GGA-PBEsol predicts that Bi on C's site in C [Fd-3m] (charge +1) (remark: from a small supercell, whose images affect the defect strongly) has a Bi-C bond length (4 nearest C atoms) of 1.92 Å and a Bi–C bond-stretching force constant (4 nearest C neighbours) of 33.2 eV/Å².
r²SCAN+rVV10 predicts that Cl2 adsorbed on bare amorphous InGaZnO4 (coverage 0.86 per nm², intact) (remark: partly dissociated, with a bond stretched by over 18%; one small patch, and a learned potential made the glass; at best metastable, as a reacted form is lower in r2SCAN+rVV10) has a length of the shortest adsorbate-to-surface Cl-Zn bond of 2.40 Å, a length of the shortest adsorbate-to-surface Cl-O bond of 1.96 Å and a largest change in Cl-Cl bond length on adsorption of 0.378 Å.